Calculated properties

According to WC, CaAg(001) surface (Cmcm) (d_slab = 4.7 Å) (remark: doubtful: it includes the strain energy of another functional's geometry) has a surface energy per unit area of 0.79 J m-2.